Hf2Br3Cl3 (P-62m); PBE+D3(BJ); formation energy -1.68 eV/atom